scalar-relativistic ωB97M-V gives an isolated system of one neutral scandium atom and one neutral lanthanum atom (lowest state found, impact parameter b = 0, vs. E_cm) (remark: not checked against measurements) a minimum internuclear distance at a collision energy of 1000 eV of 0.609 Å and a minimum internuclear distance at a collision energy of 3000 eV of 0.4285 Å.

r2SCAN+rVV10 predicts that tetragonal (P42/nmc) ZrO2 doped with Sn on 6.25% of the cation sites, plus uncompensated vacancies on 3.12% of the O sites (fully relaxed, single Zr30Sn2O62 SQS) has a Sn effective coordination number of 4.2, a mean Sn bond length of 2.192 Å, a Zr effective coordination number of 6.5, a mean Zr bond length of 2.145 Å, an O effective coordination number of 3.3 and a mean O bond length of 2.148 Å.

ωB97X-D3(BJ) gives the transition state of the gas-phase ligand exchange B(CH3)3 + AlCl3 → BCl(CH3)2 + Al(CH3)Cl2 (singlet path) a length of the developing aluminum–carbon bond of 1.97 Å and a MBO of the forming Al–C bond of 0.93.

r2SCAN+rVV10 predicts that a surface O atom (bonded to H and Si, and to B of the adsorbate; level with the adsorbate-free surface's top heavy atom) beside intact adsorbed BH3 on (2×1)-reconstructed Si(100) surface with one Si–OH and one Si–H per dimer, all Si–OH on the same side of the row (adsorbate coverage of 0.85 per nm²) has an O–H bond length of 0.97 Å, an O–Si bond length of 1.73 Å and an oxygen–boron bond distance to the adsorbate of 1.62 Å.

PBEsol gives Nb2Se3 (P2_1/m, #11) (structure optimized with r2SCAN, axes chosen so that c > a > b) a product of bulk resistivity and electron mean free path ρ_0λ (constant λ, conductivity averaged over directions) of 37.6 ×10⁻¹⁶ Ω m².

PBEsol on r2SCAN geometries gives an extra Ru atom in amorphous Zn2SiO4 (charge 0, mean over cells' lowest sites) (remark: not checked against measurements; a learned potential made the glass) a solution energy referenced to bulk Ru of 3.11 eV and an E_sol (ref. free Ru atom) of -4.66 eV.

DD-r2SCAN predicts that Re substituting for Si (Re_Si) in β-silicon nitride (ground-state configuration in each charge state) (remark: not checked against measurements) has a V_rel (q = +1, E_F = VBM) of 7.2 Å3 and a trace of the relaxation volume tensor for q = +1, E_F at the CBM of 9.4 Å3.

transition-state theory on r2SCAN+rVV10 gives the reaction C6H6N* + H* → aniline at a full inhibitor layer of aniline (bound by aniline + OH* → C6H6N* + H2O; 4.2 per nm²) on amorphous HfO2 with 6.7 OH per nm² (1.19 nm² cell) (remark: this method missed its lab check on layers' densities and losses; a higher saddle may lie on the way; an unconfirmed saddle; one patch of a glass that a learned potential made; other bonds change too; the loss may only thin the layer; with estimated vibrations) a log₁₀ of the net reaction rate per surface site (s⁻¹) at 150 °C, side reactions ignored of 1.7, a log₁₀ of the net reaction rate per surface site (s⁻¹) at 250 °C, side reactions ignored of 4.8, a log₁₀ of the net reaction rate per surface site (s⁻¹) at 350 °C, side reactions ignored of 6.9 and a log₁₀ of the net reaction rate per surface site (s⁻¹) at 450 °C, side reactions ignored of 8.2.

PBEsol (partly with r2SCAN force constants) + T-matrix and Boltzmann transport gives Se substituting for Ge (Se_Ge) in zinc-blende GeSi (ordered model, q = +2, without phonon-carrier scattering) (remark: the same calculation in r2SCAN missed its lab check on dopants that give free carriers; from a small supercell, whose images affect the defect strongly; the real, disordered material conducts heat much less well) a lattice heat conductivity for 1 × 10¹⁷ defects per cubic centimetre at room temperature of 109 W m-1 K-1, a lattice thermal conductivity κ_L (300 K, 1e18 defects/cm³) of 108 W m-1 K-1, a κ_ph (T = 300 K, n_def = 1 × 10¹⁹ cm⁻³) of 105 W m-1 K-1, a κ_L at room temperature with 1 × 10²⁰ defects/cm³ of 84.4 W m-1 K-1 and a phonon heat conductivity for 1 × 10²¹ defects per cubic centimeter at room temperature of 39.9 W m-1 K-1.

r2SCAN-D4//ωB97X-D3(BJ) predicts that gaseous GaMe(OH2) (name: aqua(methyl)gallium) (remark: not checked against measurements) has a first vertical ionization energy of 7.19 eV and an adiabatic ionisation potential (AIP) of 6.82 eV.

harmonic transition-state theory on RPBE//rev-vdW-DF2 predicts that MoO2I2* + Al* → MoO2I* + AlI* over Mo(321) at an Al precoverage of 5.4 per nm² (simulation cell of 1.11 nm² in the surface plane) (remark: it may split as it lands; may be too fast, as any rise to the separated fragments isn't counted) has a log10 of the forward rate coefficient in s⁻¹ per surface site at 200 °C, for unit coverages of the reactants of 11.2, a log10 of the forward rate coefficient in s⁻¹ per surface site at 300 °C, for unit coverages of the reactants of 11.5 and a log10 of the forward rate coefficient in s⁻¹ per surface site at 400 °C, for unit coverages of the reactants of 11.6.

r2SCAN gives Ni at the Σ7 symmetric tilt grain boundary with [0001] tilt axis and (21-30) boundary plane in hcp Ru (solute concentration at the boundary of 1 atom/0.61 nm²) (remark: only its sign was checked against measurements; the host has moments that may be an artifact) a change in ideal work of separation per segregant atom, Rice-Wang thermodynamic model, segregant at its most favourable site on either fracture surface (negative if embrittling) of -0.29 eV and a W_sep(segregated) − W_sep(clean), solute at the lowest-energy site on either fracture surface of -0.08 J/m2.